Calculated properties

| Formula | Space group | Theory | Enthalpy of formation [eV atom⁻¹] |
|---|---|---|---|
| Y12Hf15N28 | R-3 | DFT-r2SCAN | -1.96 |
| BiNiO3 | R3c | r2SCAN+U | -1.14 |
| β-Y2Si2O7 | C2/m | r2SCAN+rVV10 | -3.55 |
| ZnBe4Se5 | C2 | r2SCAN+rVV10 | -0.91 |